First-principles data

SiH3Cl adsorbed on Si-terminated IrSi(011) (axes b < a < c) precovered with 2.5 CH2CHCH2 per nm², 1.57 nm² cell
functional: rev-vdW-DF2
adsorbate Si–H bond length: 1.49 Å
adsorbate Si–Cl bond length: 2.07 Å